Computed values

1. O₆PdRbTe (P312): r²SCAN local magnetic moment on Pd 0.24 Bohr magnetons, local magnetic moment on O 0.11 Bohr magnetons